First-principles data

According to DFT (r2SCAN), Sc2MgSe4 in R3m has an E_form of -1.67 eV/atom. At the GAM level, ordered CdSnAs0.5Sb1.5 in C2 (+3% uniaxial strain along [100], other dimensions held) shows a lowest optical phonon frequency at Γ (imaginary shown as negative) of 38.72 cm^-1.